DFT results

When NaLi2N (R-3m) is calculated with r2SCAN, the net moment is 0.0 μB per atom. We ran r2SCAN on AcThPS3 (P21/m) and found that its volume is 24 Å³ per atom. We ran PBE on CeIr2ZnSi (P4/nmm) and found that its volume is 18 Å³ per atom. When Th5Ge3B (P63/mcm) is calculated with r2SCAN, the energy of formation is -0.6 eV per atom.